When InAlGaN3 in Cm is calculated with SCAN, the formation energy referenced to the Cm phases of InGa$_2$N$_3$ and InAl$_2$N$_3$ is -2.392 meV atom⁻¹.